Simulation summary

Si0.5Ge0.5(100)-(2×1), with one H on each dimer atom, reaction Ge-H* + GeCl4 → Ge-GeCl3* + HCl, 1.22 nm² cell / HSE06-D3(BJ)//r2SCAN+rVV10 (remark: not checked against measurements; one random arrangement of the alloy) / reaction energy including product desorption, relative to the separated reactants: -0.68 eV
hydroxylated monoclinic HfO2(-111), with 2.3 terminal OH and 2.3 bridging OH per nm², reaction [C4H9S]* + MoO2Cl2 → Cl* + [C4H9S]MoO2Cl at a full inhibitor layer of butanethiol (bound by BuSH + OH* → C4H9S* + H2O; 3.8 per nm²), 1.31 nm² cell / rev-vdW-DF2//r2SCAN+rVV10 (remark: not checked against measurements; in the adsorbed product the ligand only bridges to the surface) / E(adsorbed products) − E(separated reactants): -0.97 eV
bare W(110) slab, reaction AlCl3 → AlCl3* (between the inhibitors) at a full inhibitor layer of butanethiol (bound by BuSH → C4H9S* + ½ H2; 6.1 per nm²), less one molecule per cell,, 1.48 nm² cell / r2SCAN+rVV10 (remark: not checked against measurements; the inhibitors move aside, over an unknown barrier; the reference layer relaxed to a lower form) / E(adsorbed products) − E(separated reactants): -2.08 eV
Al2O3 (amorphous, bare surface), reaction Ru(dmbd)(CO)3 → RuC9H10O3* (in which its C bonds to the surface's O; Ru(dmbd)(CO)3 = tricarbonyl(2,3-dimethylbutadiene)ruthenium), 1.11 nm² cell / HSE06-D3(BJ)//r2SCAN+rVV10 (remark: not checked against measurements; one patch of a glass that a learned potential made) / E(adsorbed products) − E(separated reactants): -1.55 eV